Calculated properties

Task: estimate the PBE0-D3(BJ)//ωB97X-D3(BJ) result for the gas-phase dissociation RhCp(N2) → RhCp + N2 (remark: not checked against measurements; a ground state's spin is unsure).
Answer: bond dissociation energy at 0 K 0.92 eV

Q: What does DFT-PBEsol give for the B step edge (close-packed, triangular microfacet) on the (111) face of Ir (Fm-3m, no. 225) (unreconstructed, monatomic height) (remark: the same calculation in r2SCAN+rVV10 missed its lab check)?
A: The step formation energy per length (extrapolated to an isolated step from terraces 5.5 to 14.9 Å wide) is 236.2 meV/Å.

Q: What does optB88-vdW//r2SCAN+rVV10 give for the reaction MoOCl4 → MoCl4* + O* at a full inhibitor layer of butanethiol (bound by BuSH → C4H9S* + ½ H2; 5.9 per nm²) on bare molybdenum(110) (slab cell with a surface area of 1.54 nm²) (remark: not checked against measurements; the inhibitors move aside, over an unknown barrier; the top may be a constrained point on the way into the layer)?
A: The transition-state energy (relative to the separated reactants) is -0.36 eV and the shift of the transition-state energy by the inhibitor (inhibited less uninhibited surface, each at its best site) is 5.23 eV.

Task: estimate the DFT (r2SCAN) result for tetragonal (P42/nmc) ZrO2 with Yb on 12.5% of the cation sites and compensating vacancies on 3.12% of the O sites (stress-free, one quasi-random Zr28Yb4O62 cell) (remark: not checked against measurements).
Answer: shortest edge of the pseudocubic cell 5.123 Å, middle edge of the pseudocubic cell 5.127 Å and longest edge of the pseudocubic cell 5.175 Å

Q: What does hybrid DFT (HSE06) give for substitutional H on the Ge site in zincblende Ge0.5Si0.5?
A: The emission width at 300 K (electron capture at charge 0) is 0.33 eV.

Q: What does rev-vdW-DF2//r2SCAN+rVV10 give for MoO2Cl2 adsorption on clean P4_2/mnm TiO2(110) (coverage 0.87 per nm², reacted: split into MoO2Cl (on O and Ti) and Cl (on Ti), 1 Mo-Cl bond opened) (remark: not checked against measurements; depends on the slab's thickness; other products may be lower)?
A: The reactive adsorption energy from the gas (negative if exothermic) is -1.65 eV.

Task: estimate the r2SCAN with HSE06 band edges result for substitutional In on the Cu site in cuprite (Cu2O) (remark: such peaks were too low in GaN).
Answer: emission peak if radiative (electron capture at charge +1) 1.14 eV

Q: What does ωB97M-V//ωB97X-D3(BJ) give for the unimolecular decomposition of CFClI2(g) to CClI2(g) and F(g) (remark: not checked against measurements)?
A: The bond dissociation energy at 0 K is 4.37 eV.